Calculated properties

According to DFT-r2SCAN, W2TiSiC4 in P3m1 (remark: doubtful: the average over energy may be far from the value at the Fermi level itself, and can even change the other way) has a density of states within about 0.4 eV of the Fermi level of 0.399 states/eV per atom. According to DFT-r2SCAN, La$_8$CdMg$_5$Ge$_2$ in I4/mmm, no. 139 has a calculated band gap of 0.00 eV.